Compound & System & Functional & Remark & Shortest Mo-Mo distance within the cluster [Å] & Shortest distance to a surface Si atom [Å] & Net Hirshfeld spin moment on the cluster [μB] & Adhesion energy against the free cluster frozen in this shape (positive if bound) [eV] \\
\hline
2-atom molybdenum cluster adsorbed on the (2×1)-reconstructed Si(100) surface passivated by one OH and one H per dimer, with all OH aligned on one side of the row & lowest-energy configuration found, surface reaction allowed & r2SCAN+rVV10 & may include a change of the surface itself; an atom lies within the surface; the lowest form lies wholly beneath the top layer; it reacts with the surface, and a lower structure may well be missing & 3.22 & 2.38 & 0.0 & 6.76 \\